DFT results

| compound | space group | case | functional | remark | volume [Å³/atom] |
|---|---|---|---|---|---|
| Ag5Cu3 | Amm2 | +0.8% uniaxial strain along [010] | PBEsol | - | 15 |
| ZrTiPd2Si2 | P-4m2 | P-4m2 order with 100% unlike pairs | PBEsol | - | 17 |
| TaMo7 | P4/mmm | - | PET-MAD-S 1.6 (machine-learned potential) | - | 16 |
| niobium diphosphide | C2/m | +1% biaxial strain in the (001) plane | HSE03 | doubtful: the cell isn't fully relaxed | 16 |
| ScAlGe | Cmcm | - | r2SCAN | - | 18 |
| Cd2Zn5Te7 | R3m | -0.5% biaxial strain in the (0001) plane | r2SCAN | - | 30 |
| Ru2As2TeSe | P-1 | at 2 GPa | PET-MAD-S 1.6 (machine-learned potential) | - | 19 |
| Sc4PSeS2 | P2/m | -1% biaxial strain in the (100) plane | r2SCAN | - | 19 |